According to DFT-r2SCAN, Pb₄Cs₄I₃Cl₉ [Pm] ((100) in-plane biaxial strain of +3%, no out-of-plane cell relaxation) has a calculated band gap of 2.96 eV.